First-principles data

Formula; Space group; Method; Remark; Result; measured
Au2CaSi2; I4/mmm; r²SCAN; metallic, and in good metals electrons carry most of the heat; "electronic thermal conductivity by Wiedemann Franz at 300 K 54 W/(m K); bulk over shear modulus 2.56; longitudinal sound speed 4.29 km/s; transverse sound speed 2.18 km/s; mean sound speed 2.44 km/s; Debye temperature 273 K; minimum lattice thermal conductivity 0.68 W/(m K)"; -
InHf2C MAX phase; -; r²SCAN; metallic, and in good metals electrons carry most of the heat; "electronic thermal conductivity by Wiedemann Franz at 300 K 59 W/(m K); bulk over shear modulus 1.38; longitudinal sound speed 4.90 km/s; transverse sound speed 2.98 km/s; mean sound speed 3.29 km/s; Debye temperature 376 K; minimum lattice thermal conductivity 0.89 W/(m K)"; Debye temperature = 330 K (211 MAX phase, calorimetric)
Ir2Ru; P-3m1; r²SCAN; metallic, and in good metals electrons carry most of the heat; "electronic thermal conductivity by Wiedemann Franz at 300 K 100 W/(m K); bulk over shear modulus 1.51; longitudinal sound speed 5.98 km/s; transverse sound speed 3.55 km/s; mean sound speed 3.93 km/s; Debye temperature 486 K; minimum lattice thermal conductivity 1.3 W/(m K)"; -
Pd4Si; Cmmm; r²SCAN; metallic, and in good metals electrons carry most of the heat; "electronic thermal conductivity by Wiedemann Franz at 300 K 100 W/(m K); bulk over shear modulus 3.08; longitudinal sound speed 5.03 km/s; transverse sound speed 2.39 km/s; mean sound speed 2.69 km/s; Debye temperature 324 K; minimum lattice thermal conductivity 0.89 W/(m K)"; -
Ni20Fe3B6; Fm-3m; r²SCAN; metallic, and in good metals electrons carry most of the heat; "electronic thermal conductivity by Wiedemann Franz at 300 K (PBEsol) 35 W/(m K); bulk over shear modulus 2.48; longitudinal sound speed 6.67 km/s; transverse sound speed 3.42 km/s; mean sound speed 3.83 km/s; Debye temperature 536 K; minimum lattice thermal conductivity 1.7 W/(m K)"; -
Al3Cu2Ba; Cmcm; r²SCAN; metallic, and in good metals electrons carry most of the heat; "electronic thermal conductivity by Wiedemann Franz at 300 K 35 W/(m K); bulk over shear modulus 1.38; longitudinal sound speed 5.41 km/s; transverse sound speed 3.29 km/s; mean sound speed 3.63 km/s; Debye temperature 405 K; minimum lattice thermal conductivity 0.93 W/(m K)"; -
Ta2Hf; P63/mmc; r²SCAN; metallic, and in good metals electrons carry most of the heat; "electronic thermal conductivity by Wiedemann Franz at 300 K 5.6 W/(m K); bulk over shear modulus 5.27; longitudinal sound speed 3.67 km/s; transverse sound speed 1.43 km/s; mean sound speed 1.62 km/s; Debye temperature 178 K; minimum lattice thermal conductivity 0.50 W/(m K)"; -
Zn6CuCa2; P-3m1; r²SCAN; metallic, and in good metals electrons carry most of the heat; "electronic thermal conductivity by Wiedemann Franz at 300 K 27 W/(m K); bulk over shear modulus 3.77; longitudinal sound speed 3.93 km/s; transverse sound speed 1.74 km/s; mean sound speed 1.96 km/s; Debye temperature 224 K; minimum lattice thermal conductivity 0.60 W/(m K)"; -